Simulation summary

ferroelectric orthorhombic hafnium(IV) oxide, silicon at the hafnium position adjacent to zirconium at the hafnium position (Si_Hf–Zr_Hf), charge -1, spin 1/2, about C1 symmetry, nucleus: Hf with 7 O at 2.11 to 2.25 Å, 3.28 Å from the atom with the most spin by HSE (remark: the electron may be partly the host's own; the isotropic part lacks core polarization) => principal ¹⁷⁷Hf hyperfine value (smallest in size) 9.85 MHz, principal ¹⁷⁷Hf hyperfine value (middle in size) 10.2 MHz, principal ¹⁷⁷Hf hyperfine value (largest in size) 12.4 MHz